Computed values

gaseous Hf(NiPr2)(OMe)3, name: (diisopropylamido)trimethoxohafnium / ωB97X-D3(BJ) / zero point energy (ZPE): 8.713 eV
gaseous CoCp(thf), name: (cyclopentadienyl)(tetrahydrofuran)cobalt / ωB97X-D3(BJ) / zero point energy (ZPE): 5.524 eV